[TPSS] Ta3NbTi2C6 [P3m1]: ΔH_f = -0.82 eV atom⁻¹
[AM05] RbMgScCl6 [P312] (remark: doubtful: it includes the strain energy of another functional's geometry): ΔH_f = -2.01 eV atom⁻¹
[DFT (r2SCAN)] Mg2Cd5Te7 [R3m]: ΔH_f = -0.71 eV atom⁻¹
[MACE-MPA-0 (machine-learned potential)] MnFe2Ni [R-3m]: ΔH_f = 0.05 eV atom⁻¹